Simulation summary

With rev-vdW-DF2, we obtain for C2H5 adsorbed on the Si-terminated C54 TiSi2(111) surface a Bader charge on the adsorbate (net) of -0.64 e, a work-function difference between the surface with and without the adsorbate, one adsorbate per 1.36 nm² of -0.29 eV and a harmonic ν_max of the adsorbate of 3006 1/cm.
Calculations on PH3 adsorbed on bare Al(111) (coverage 0.91 per nm², intact) with r²SCAN+rVV10 (remark: some Bader basins are ill defined) yield a Bader charge on the adsorbate (net, positive for electron loss) of -0.13 e.
With rev-vdW-DF2, we obtain for CH3CCHCCH adsorbed on the Co/Si-terminated CoSi(100) surface a Bader charge on the adsorbate (net) of -2.04 e, a work-function difference between the surface with and without the adsorbate, one adsorbate per 1.17 nm² of -0.44 eV and a harmonic ν_max of the adsorbate of 3000 1/cm.
Calculations on SiH2Cl2 on Cl-terminated Si(111), all top-layer Si dangling bonds capped by Cl (associative (non-dissociative) adsorption at 0.87 nm⁻²) with r²SCAN+rVV10 yield a Bader charge on the adsorbate (net, positive for electron loss) of 0.01 e and an E_vac(after adsorption) − E_vac(before adsorption) of -0.10 eV.
Calculations on CH3O adsorbed on Al/Ni-terminated NiAl(110) with rev-vdW-DF2 yield a Bader charge on the adsorbate (net) of -0.87 e, a work-function difference between the surface with and without the adsorbate, one adsorbate per 0.94 nm² of -0.63 eV and a harmonic ν_max of the adsorbate of 3027 1/cm.
Calculations on Rh(CH3)(CO)2 adsorbed on Rh(111) with rev-vdW-DF2 yield a Bader charge on the adsorbate (net) of -0.36 e, a work-function difference between the surface with and without the adsorbate, one adsorbate per 1.01 nm² of -0.04 eV and a harmonic ν_max of the adsorbate of 3054 1/cm.
With r²SCAN+rVV10, we obtain for BF3 adsorbed on bare TiN(100) (coverage 0.86 per nm², intact) a Bader charge on the adsorbate (net, positive for electron loss) of -0.11 e and a work function shift upon adsorption of 0.73 eV.
With rev-vdW-DF2, we obtain for atomic I adsorbed on Si-terminated TaSi2(10-12) precovered with 6.5 I per nm² (A = 1.53 nm²) (remark: the search may have missed a lower arrangement of the layer) a Bader charge on the adsorbate (net) of -0.28 e, an adsorbate-induced work function change of -0.07 eV and a harmonic ν_max of the adsorbate of 146 1/cm.